DFT results

Fe$_7$Si$_2$O$_{12}$ (C2/c, No. 15) / GGA-PBEsol / D(E) averaged from about 0.4 eV below to about 0.4 eV above E$_F$ 0.533 states/eV per atom / largest on-site spin moment 3.635 μ_B